Computed values

Task: estimate the DFT-PBE result for KAgO in R3m (remark: doubtful: the result may have an error that comes from the set-up or the analysis).
Answer: first-shell ⟨d⟩ at the K site 3.068 Å